{"compound": "Mn4Co4GeSi3", "space_group": "Pm", "method": "r2SCAN", "site magnetic moment (max.) [μ_B]": 3.44, "saturation magnetic polarisation J_s [T]": 1.26, "magnitude of the spin polarization at the Fermi level [%]": 41, "energy gain of the FM state over the most stable alternative spin configuration [meV per magnetic atom]": 36}
{"compound": "HfCl", "space_group": "P4/nmm", "method": "r2SCAN+D4", "mean atomic volume [A^3/atom]": 21.0}
{"compound": "Lu2Pb2O5", "space_group": "P-4m2", "method": "r2SCAN", "E_f [eV/atom]": -2.52}
{"compound": "SnCdN2", "space_group": "R-3m", "method": "r2SCAN+rVV10", "magnetic moment [μB/atom]": 0.00}
{"compound": "chalcopyrite AlGaAs2", "space_group": "I-42d", "method": "HSE06", "E_f [eV/atom]": -0.53}
{"compound": "HfOS", "space_group": "P4/nmm", "method": "DD-RSH-CAM with spin-orbit coupling", "computed electronic band gap [eV]": 1.85}
{"compound": "NiPdSi2", "space_group": "Pmc21", "method": "r2SCAN", "mean atomic volume [A^3/atom]": 13.3}
{"compound": "RhPt3NaCs2Te6", "space_group": "R-3m", "system": "temperature: 300, bands: hse06, carriers: holes, doping: 19", "method": "AMSET without the carriers' screening of phonons (r2SCAN's bands fitted to HSE06's, with spin-orbit coupling)", "p-type Seebeck coefficient S (10¹⁹ cm⁻³, 300 K, AMSET) [μV/K]": 353, "p-type PF_max (AMSET, 300 K) [μW/(cm K²)]": 11.3, "p-type PF_max (AMSET, best axis, 300 K) [μW/(cm K²)]": 13.8, "ratio of the maximum p-type power factor along the best axis to the worst-axis power factor at the same carrier concentration (AMSET, 300 K)": 2.2, "peak p-type ZT at room temperature with an assumed lattice thermal conductivity": 0.29}
{"compound": "SrP", "space_group": "P-62m", "method": "r2SCAN", "E_f [eV/atom]": -1.25}
{"compound": "MoZrN2(101) surface", "space_group": "Pnma", "method": "r2SCAN", "work function φ [eV]": 3.51}
{"compound": "ScRhSe3", "space_group": "R3c", "method": "r2SCAN", "crystal density [g/cm^3]": 5.93, "energy relative to competing phases [meV/atom]": 142, "cohesion energy [eV/atom]": 4.51}
{"compound": "V6Ni4Bi2Ag3NaO24", "space_group": "P-1", "method": "r2SCAN+U", "site magnetic moment (max.) [μ_B]": 1.70, "saturation magnetic polarisation J_s [T]": 0.00, "energy gain of the FM state over the most stable alternative spin configuration [meV per magnetic atom]": -5}
{"compound": "NaGaBO3F", "space_group": "P-6", "method": "r2SCAN+rVV10", "magnetic moment [μB/atom]": 0.00}
{"compound": "RhZrAs", "space_group": "F-43m", "system": "carriers: holes", "method": "PBEsol, with the gap widened to HSE06's", "ion-clamped dielectric constant (E_g increased to the HSE06 value)": 14.2, "ε_static (E_g widened to the HSE06 value)": 20.3}
{"compound": "CdHg3Mg4Li8P8", "space_group": "P-4", "method": "r2SCAN", "crystal density [g/cm^3]": 4.19, "energy relative to competing phases [meV/atom]": 24, "cohesion energy [eV/atom]": 2.69}
{"compound": "ScHS", "space_group": "P213", "method": "HSE06", "computed electronic band gap [eV]": 3.34}